Calculated properties

A surface Hf atom (bonded to 5 O, and to Cl of the adsorbate; 0.9 Å below the adsorbate-free surface's top heavy atom; Hf-O 1.93 to 2.18 Å, Hf-adsorbate Cl 2.79 Å) beside reacted Si2Cl6 (split into Cl4Si2 (on O) and 2 × Cl (on Hf)) on pristine (001) facet of m-HfO2 (surface coverage 0.95 nm⁻²) was studied in r²SCAN ΔSCF on r²SCAN+rVV10 geometries (remark: its lab check passed, but had no case like this; the surface is metastable, as it has a lower form; its calibration, in a metal, may not carry over; other products may be lower; less sure for a transition metal in a compound), where its core-level Hf 4f7/2 binding energy (from the vacuum level of the adsorbate-free surface, calibrated to one measured line) equals 22.29 eV.